Calculated properties

formula, symmetry, functional, zz component of the Fr electric-field-gradient tensor in its principal axis system [×10²¹ V/m²], (V_xx − V_yy)/V_zz at the Fr site, zz component of the I electric-field-gradient tensor in its principal axis system [×10²¹ V/m²], (V_xx − V_yy)/V_zz at the I site, I quadrupolar coupling magnitude [MHz], highest I NQR frequency [MHz]
monoclinic FrH5I2O6F4, P2_1/c, r²SCAN, 9.84, 0.89, -68.0, 0.79, 1131, 310